* BTaO4 [F-43m]: DFT-PBEsol ν_H 0.378, polycrystalline longitudinal elastic wave velocity v_l 6.949 km/s, aggregate shear-wave velocity V_S 3.081 km/s, Debye temperature Θ_D from the average sound velocity 392.3 K
* ordered In2GeTe0.5S0.5 [I-4]: DFT (LDA) theoretical bandgap 0.00 eV